α-germanium, Al substitutional | DD-RSH-CAM + a hydrogenic model with r2SCAN's band mass (remark: an unsure finite-size correction; spin-orbit coupling matters here, and is left out; this method missed its lab check) | transition level above valence band (0/-1): 0.01 eV | transition level below conduction band (0/-1): 0.70 eV [lab value: Ge (diamond, Fd-3m): defect level above the valence band = 0.0102 eV (for Al, acceptor)]
CH₃CCH adsorbed on the Ru (101̄5) facet | detailed balance with unit sticking on optB88-vdW//rev-vdW-DF2 (remark: the same calculation in rev-vdW-DF2 missed its lab check on binding energies) | log10 of the desorption rate constant in s⁻¹ (200 °C): -15.1 | log10 of the desorption rate constant in s⁻¹ (300 °C): -9.5 | log10 of the desorption rate constant in s⁻¹ (400 °C): -5.6
gas-phase reaction Al(CH3CH(CH2)CH3)I2 → Al(CH3CH(CH2)CH3)I + I | a collision-limit estimate on r2SCAN-D4//PBE0-D3(BJ) with Lindemann falloff (remark: not checked against measurements) | log10 of an upper bound on the rate constant in s⁻¹ (300 °C, in 100 Pa of N2): -13.4
AlClI₂(ads) on Al₃Ti(110) with Al termination | rev-vdW-DF2 (remark: some starts fell apart, so it may be short-lived) | zero-point energy change on adsorption: 0 eV | net Bader charge on the adsorbate: -1.22 e | work function change on adsorption (one adsorbate per 1.4 nm²): 0.36 eV | highest harmonic wavenumber of the adsorbate: 296 cm-1
reaction Ni(CH3CH(CH3)NC(CH2)NCH(CH3)CH3)(iPr-amd)* → Ni(iPr-amd)* + CH3CH(CH3)NC(CH2)NCH(CH3)CH3* on Ni/Si-terminated NiSi(111), iPr-amd: N,N'-diisopropylacetamidinate | harmonic transition-state theory on r2SCAN+rVV10//rev-vdW-DF2 (remark: the same calculation in rev-vdW-DF2 missed its lab check on barriers; the barrier may be far too high, as the path may not begin at the reactant's lowest pose) | log10 of the forward rate constant in s⁻¹ (200 °C): 5.6 | log10 of the forward rate constant in s⁻¹ (300 °C): 7.1 | log10 of the forward rate constant in s⁻¹ (400 °C): 8.1 | log10 of the backward rate constant in s⁻¹ (300 °C, per site at unit coverages): -6.9
supported Ag_3 cluster on bare m-HfO₂(1̄11), lowest-energy geometry found, no chemical reaction with the support | DFT (PBEsol) (remark: the same calculation in r2SCAN+rVV10 missed its lab check) | binding energy per atom against isolated adatoms (positive if bound): 0.92 eV | energy to detach one atom as an isolated adatom: 0.86 eV | energy per atom relative to the bulk metal: 1.40 eV | binding energy per atom against free atoms (positive if bound): 1.68 eV
Sr–Re pair (neutral atoms, isolated), lowest state found, E(AB) − E(A) − E(B) | scalar-relativistic ωB97M-V (remark: not checked against measurements; lacks spin-orbit coupling, which matters here) | interaction energy (1.8 Å apart): 6.621 eV | interaction energy (2 Å apart): 2.854 eV | interaction energy (2.2 Å apart): 1.458 eV | interaction energy (2.4 Å apart): 0.970 eV | interaction energy (2.6 Å apart): 0.616 eV
gaseous GeH2(OtBu), name: (tert-butoxo)dihydridogermanium | ωB97M-V//ωB97X-D3(BJ) (remark: not checked against measurements) | adiabatic electron affinity: 1.82 eV
the reaction CO2* → CO* + O* on N/Ti-terminated TiN(100) | harmonic transition-state theory on r2SCAN+rVV10//rev-vdW-DF2 (remark: the same calculation in rev-vdW-DF2 missed its lab check on barriers) | log10 of the forward rate constant in s⁻¹ (200 °C): 8.1 | log10 of the forward rate constant in s⁻¹ (300 °C): 9.2 | log10 of the forward rate constant in s⁻¹ (400 °C): 10.0 | log10 of the backward rate constant in s⁻¹ (300 °C, per site at unit coverages): 8.1 | log10 of the reaction probability per collision from the gas (300 °C): 0.0
amorphous indium zinc oxide with an atomic In:Zn ratio of 1:3, O atom (bonded to 2 In and 2 Zn at 1.92 to 2.43 Å), defect-free, melt-quenched sample 3 | HSE06 on r2SCAN geometries (remark: such values missed their lab check; a learned potential made the glass) | quadrupole coupling C_Q of ¹⁷O: -2.54 MHz
Al(CH₂CHCH₂)(C₂H₅)₂* on Al/Rh-terminated RhAl(110) | rev-vdW-DF2 | shortest bond from adsorbate Al to surface Rh: 2.56 Å | shortest bond from adsorbate Al to surface Al: 2.63 Å | shortest bond from adsorbate C to surface Rh: 2.22 Å | shortest bond from adsorbate C to surface Al: 2.47 Å | longest Al-C bond length within the adsorbate: 2.29 Å | longest C-C bond length within the adsorbate: 1.54 Å
B-substituted wurtzite AlN (4.17% cation-site substitution), film orientation (0001), -3% biaxial strain, single quasi-random Al₄₆B₂N₄₈ supercell, mono-domain | r2SCAN+rVV10 (remark: not checked against measurements) | piezoelectric constant e33: 0.93 C/m² | piezoelectric constant e31: -0.75 C/m² | piezoelectric constant e15: -0.51 C/m² | piezoelectric constant e31,f of a clamped film: -0.97 C/m²
Zr (zirconium) (space group P6₃/mmc), vacancy on the Zr site at the (0001) I2 SF | r2SCAN meta-GGA (remark: not checked against measurements) | segregation energy (on the site nearest the fault plane, negative if bound): 0.051 eV | segregation energy (on the lowest site near the fault, negative if bound): -0.075 eV
Si(100)-(2×1) slab fully H-capped at the dimers, one H per dimer atom, etch step (*Si)2(*SiH)SiF + HF(g) → (*Si)(*SiH)SiF2 + *SiH (HF breaking the Si-Si back bond), 1.18 nm² surface cell | r2SCAN+rVV10 | Si-F distance at the transition state (a bond that the reaction forms): 1.95 Å | Si-H distance at the transition state (a bond that the reaction forms): 1.84 Å | F-H distance at the transition state (a bond that the reaction breaks): 1.12 Å | Si-Si distance at the transition state (a bond that the reaction breaks): 2.75 Å | lower bound on the transition state's imaginary frequency: 740 cm-1
Mo(110) (clean surface), Mo(CO)6 adsorbed on a full inhibitor layer of acetylacetone (enol) (bound by Hacac → C5H7O2* + ½ H2; 3.3 per nm²), less one molecule per cell,, 1.54 nm² supercell | r2SCAN+rVV10 | shortest distance from the molecule's O to the surface's Mo: 3.27 Å | height of the precursor's Mo above the undisturbed layer's top heavy atom: 2.9 Å | net Bader charge of the adsorbed molecule: -0.05 e
surface decomposition of NbF₄* to NbF₃* + F* on the Si termination of NbSi₂(101̄2) | harmonic transition-state theory on r2SCAN+rVV10//rev-vdW-DF2 (remark: the same calculation in rev-vdW-DF2 missed its lab check on barriers; the surface itself rearranges) | log10 of the forward rate constant in s⁻¹ (200 °C): 10.5 | log10 of the forward rate constant in s⁻¹ (300 °C): 10.8 | log10 of the forward rate constant in s⁻¹ (400 °C): 11.0 | log10 of the backward rate constant in s⁻¹ (300 °C, per site at unit coverages): 6.9
a-InGaZnO₄ model prepared by cooling at 270 K/ps, O atom (bonded to 3 In; 3.64 Å from the defect) at interstitial H (charge -1; as a hydroxyl; nearest metals Ga at 2.6 Å, Zn at 2.6 Å, Ga at 2.7 Å, Zn at 2.7 Å and In at 3.0 Å) | r2SCAN meta-GGA (remark: not checked against measurements; a learned potential made the glass; it may ionize in a larger cell; metals trap two of the electrons, and in HSE06 such forms are almost never as stable as charge +1; includes a lasting rearrangement of the glass; without the cell's charged background, about 0.2 eV higher per unit of positive charge; with the core hole its sign may differ) | initial-state O 1s binding-energy shift (relative to its element's mean in the defect-free film): -0.67 eV | initial-state O 1s binding-energy shift (relative to the same atom without the defect): -0.41 eV
gaseous W(CO)4(NH3), name: amminetetracarbonyltungsten | ωB97X-D3(BJ) | zero-point energy: 1.950 eV
Hf-doped β-Ga₂O₃ (C2/m, 1.67% of Ga sites substituted, 6.3×10²⁰ cm⁻³), periodically repeated neutral dopants, site with 6 O neighbors, r2SCAN lattice constants of the pristine host, no SOC | LAK on r2SCAN geometries (remark: the same calculation in HSE06 missed its lab check) | optical effective mass along a (undoped host with as many electrons in rigid bands): 0.400 m_e | optical effective mass along b (undoped host with as many electrons in rigid bands): 0.393 m_e | optical effective mass normal to a and b (undoped host with as many electrons in rigid bands): 0.386 m_e
a parallel bilayer of HfS2 on H-MoTe2 in AbA CaB stacking, sites lettered from the bottom, anions in capitals, strained to a common lattice | rev-vdW-DF2 (remark: not checked against measurements; rough, as the gap is nearly or fully closed) | electrostatic potential step (vacuum above minus below): -280.8 mV | interlayer shear mode of rigid layers: 9.3 cm-1 | interlayer breathing mode of rigid layers: 27.1 cm-1
SrTiO₃-based perovskite alloy with 1 La on the Sr sublattice and 1 Al on the Ti sublattice per 4 formula units, most stable configuration found, (111)-oriented film pseudomorphic on SrRuO₃, P1 symmetry | HSE06 on r2SCAN+rVV10 geometries (remark: not checked against measurements; for one orientation of the dopants) | computed band gap: 3.47 eV
gas-phase dissociative ionization e⁻ + HfH(NMe2)3 → HfH(NMe2)2 + NMe2⁺ + 2 e⁻ | r2SCAN-D4//ωB97X-D3(BJ) (remark: not checked against measurements; a ground state's spin is unsure; the ion is taken intact, though it has a lower isomer) | thermochemical threshold energy at 0 K: 12.64 eV
(0001)-oriented β-Si₃N₄ with 6.0 NH₂ and 6.0 NH surface species per nm², band of the symmetric N-H stretch of weakly hydrogen-bonded NH2 bonded to Si (2 modes per cell) at the reacting site after the step N-H* + Si(nPr)Cl3 → N-Si(nPr)Cl2* + HCl, cell area 1.5 nm² | DFT (PBEsol) (remark: the product may have lower forms) | mean length of the stretching bonds: 1.023 Å
tetragonal (P42/nmc) ZrO2 with La on 6.25% of the cation sites, Ge on 3.12% of the cation sites and compensating vacancies on 1.56% of the O sites, stress-free, one quasi-random Zr29La2GeO63 cell | HSE06 hybrid DFT (remark: not checked against measurements; the tetragonal cell is distorted, and is tetragonal only on average) | shortest edge of the pseudocubic cell: 5.114 Å | middle edge of the pseudocubic cell: 5.125 Å | longest edge of the pseudocubic cell: 5.205 Å
the gas-phase dissociative electron attachment e⁻ + Co(SiH3)(CO)4 → Co(CO)4 + SiH3⁻ | B2GP-PLYP-D3(BJ)//ωB97X-D3(BJ) (remark: not checked against measurements; the double hybrid and the other functionals disagree; spin-contaminated) | thermochemical threshold energy at 0 K: 3.18 eV
amorphous phase of In-Ga-Zn-O with 1:4:1 cation stoichiometry, O atom (bonded to 3 Ga; 2.50 Å from the defect) at an O vacancy holding one H (charge -1; as H on metal; the missing O was bonded to 1 In and 2 Ga; nearest metals Ga at 1.7 Å, In at 1.8 Å, Ga at 2.3 Å, Ga at 3.2 Å and Ga at 3.3 Å) | r2SCAN meta-GGA (remark: not checked against measurements; a learned potential made the glass; metals trap two of the electrons, and in HSE06 such forms are almost never as stable as charge +1; without the cell's charged background, about 0.2 eV higher per unit of positive charge; with the core hole its sign may differ) | initial-state O 1s binding-energy shift (relative to its element's mean in the defect-free film): 0.31 eV | initial-state O 1s binding-energy shift (relative to the same atom without the defect): -0.23 eV
Ru_5 cluster adsorbed on Cu(100), no reaction with the surface | RPBE (remark: the same calculation in r2SCAN+rVV10 missed its lab check; its magnetic state differs between methods) | energy of the heaped or upright form less the flat-lying form: -0.11 eV
In-doped rocksalt GaN with 25% of the cation sites substituted, fully relaxed, single Ga₃₆In₁₂N₄₈ SQS | DFT (PBEsol) (remark: the same calculation in r2SCAN+rVV10 missed its lab check) | energy relative to the wurtzite phase: 751.9 meV per formula unit
the gas-phase dissociative electron attachment e⁻ + Hf(MeCp)Me(OMe) → Hf(MeCp)(OMe) + CH3⁻ | ωB97M-V//ωB97X-D3(BJ) (remark: not checked against measurements; spin-contaminated) | thermochemical threshold energy at 0 K: 3.00 eV
α-cristobalite SiO2(101) with 2.4 OSiMe3 and 2.4 OH per nm², C atom (in C2H4O; bonded to 3 H and C) of reacted MeCHO (turned into C3H7O (with CH3 from the slab, on Si)), coverage 0.61 per nm² | r2SCAN ΔSCF on r2SCAN+rVV10 geometries (remark: not checked against measurements; one of several forms of this termination; other products may be lower) | core-level C 1s binding-energy shift (relative to C bonded to 3 H and C in gaseous MeCHO): -1.54 eV | initial-state part of the C 1s shift (relative to C bonded to 3 H and C in gaseous MeCHO): -0.51 eV | final-state (screening) part of the C 1s shift (relative to C bonded to 3 H and C in gaseous MeCHO): -1.03 eV
monoclinic zirconium dioxide (space group P2₁/c), interstitial N, charge 0, spin 1/2, about C1 symmetry, nucleus: O with 4 Zr at 2.17 to 2.29 Å, 2.77 Å from the atom with the most spin | HSE06 hybrid DFT (remark: this charge is never the stable one) | net p spin on the atom (in its PAW sphere): 0.022 electrons
4H-silicon carbide, Si-on-C antisite defect, 4H polytype, charge +1, spin 1/2, on the quasi-cubic site of C, about C1 symmetry, nucleus: Si with 3 C at 1.87 to 1.88 Å and 1 Si at 2.16 Å, 2.16 Å from the atom with the most spin | r2SCAN on HSE06 geometries | net spin on the atom (in its Voronoi cell): 0.000 electrons